First-principles data

We ran r2SCAN on MnNiPtAl [I4̄m2] and found that its Al 3p electron count per atom (filled states) is 2.6 and its aluminum 3p band centre (filled states only, Fermi level at zero) is -4.25 eV. We ran r2SCAN on CeIrIn₅ [P4/mmm] and found that its Ce 5d electron count per atom (filled states) is 2.6, its cerium 5d band centre (filled states only, Fermi level at zero) is -2.48 eV, its Ce 4f electron count per atom (filled states) is 1.1, its cerium 4f band centre (filled states only, Fermi level at zero) is -0.53 eV, its Ir 5d electron count per atom (filled states) is 8.1 and its iridium 5d band centre (filled states only, Fermi level at zero) is -2.62 eV. We ran r²SCAN+rVV10 on CsK₂TlBr₄ [P2/m] and found that its Cs 5p electron count per atom (filled states) is 6.0, its Cs 5p-band center vs. VBM (occupied states) is -6.70 eV, its K 3p electron count per atom (filled states) is 6.0, its K 3p-band center vs. VBM (occupied states) is -11.99 eV, its Tl 6s electron count per atom (filled states) is 1.9 and its Tl 6s-band center vs. VBM (occupied states) is -3.34 eV. We ran r2SCAN on MgCrPd₆ [P4/mmm] and found that its Cr 3d electron count per atom (filled states) is 4.8, its chromium 3d band centre (filled states only, Fermi level at zero) is -1.87 eV, its Pd 4d electron count per atom (filled states) is 9.4 and its palladium 4d band centre (filled states only, Fermi level at zero) is -2.70 eV. When BaCoF₄ [Cc] is calculated with r²SCAN+U, the Ba 5p electron count per atom (filled states) is 5.9, the Ba 5p-band center vs. VBM (occupied states) is -10.63 eV, the Co 3d electron count per atom (filled states) is 7.1, the Co 3d-band center vs. VBM (occupied states) is -2.16 eV, the F 2p electron count per atom (filled states) is 5.8 and the F 2p-band center vs. VBM (occupied states) is -3.61 eV. When Mg₈In₅Sn [I4̄] is calculated with r2SCAN, the Sn 5p electron count per atom (filled states) is 3.6 and the tin 5p band centre (filled states only, Fermi level at zero) is -2.24 eV. We ran r²SCAN+rVV10 on Dy₆CoTe₂ [P6̄2m] and found that its Te 5p electron count per atom (filled states) is 4.3 and its tellurium 5p band centre (filled states only, Fermi level at zero) is -4.44 eV. We ran r2SCAN on La₅PtGa₂ [Pbam] and found that its Ga 4s electron count per atom (filled states) is 1.2, its gallium 4s band centre (filled states only, Fermi level at zero) is -5.64 eV, its Ga 4p electron count per atom (filled states) is 2.2 and its gallium 4p band centre (filled states only, Fermi level at zero) is -1.04 eV.